Calculated properties

PBE0-D3(BJ)//ωB97X-D3(BJ) predicts that gaseous RuO2(OH)2 (name: dihydroxodioxoruthenium) (remark: not checked against measurements) has an ionization energy (adiabatic) of 9.97 eV, an electron affinity at the fixed neutral geometry of 2.03 eV, an EA (adiabatic) of 2.54 eV and a first VDE of the corresponding monoanion of 2.79 eV. ωB97M-V//ωB97X-D3(BJ) predicts that gaseous Ti(MeCp)Cl2 (name: dichloro(methylcyclopentadienyl)titanium) (remark: not checked against measurements) has an ionization energy (adiabatic) of 7.75 eV. CCSD(T)//ωB97X-D3(BJ) predicts that gaseous Mn(CO)2 (name: dicarbonylmanganese) (remark: a large triples correction; spin-contaminated) has an ionization energy (adiabatic) of 6.53 eV. B2GP-PLYP-D3(BJ)//ωB97X-D3(BJ) gives gaseous BCl2(NHtBu) (name: (tert-butylamino)dichloroborane) (remark: not checked against measurements) an ionization energy (adiabatic) of 9.32 eV. r2SCAN-D4//ωB97X-D3(BJ) predicts that gaseous CI2 (name: diiodomethylene) has an ionization energy (adiabatic) of 7.97 eV. PBE0-D3(BJ)//ωB97X-D3(BJ) gives gaseous Ir(OAc) (name: (acetato)iridium) (remark: not checked against measurements; a ground state's spin is unsure) an ionization energy (adiabatic) of 7.57 eV, an electron affinity at the fixed neutral geometry of 1.24 eV, an adiabatic electron affinity (anion optimises to a rearranged structure) of 1.84 eV and a vertical photodetachment energy of the anion in its rearranged form of 2.21 eV. r2SCAN-D4//ωB97X-D3(BJ) gives gaseous CBr2I2 (name: dibromodiiodomethane) (remark: not checked against measurements) an adiabatic ionization energy (AIE) including structural rearrangement of the cation of 8.89 eV, an electron affinity at the fixed neutral geometry of 1.56 eV, an EA (adiabatic) of 2.26 eV and a first VDE of the corresponding monoanion of 2.80 eV. PBE0-D3(BJ)//ωB97X-D3(BJ) predicts that gaseous CH (name: methylidyne) has an ionization energy (adiabatic) of 10.99 eV.